Simulation summary

Compound & Symmetry & System & Functional & Remark & Highest optical phonon frequency at Γ [cm^-1] \\
\hline
Y2AlInO6 & Cm & - & PET-MAD-S 1.6 (machine-learned potential) & without LO-TO splitting & 734 \\
TiNbMoAl & P4mm & +5.4% shear strain between [001] and [110] & DFT (r2SCAN) & without LO-TO splitting & 328 \\
trigonal NbVW & P-3m1, No. 164 & sheared by +5.4% between the [0001] and [1-100] axes & DFT-PBEsol & without LO-TO splitting & 276 \\
tetragonal Sr3Sc2O5Te & P4/mmm, No. 123 & - & MACE-MPA-0 (machine-learned potential) & without LO-TO splitting & 673 \\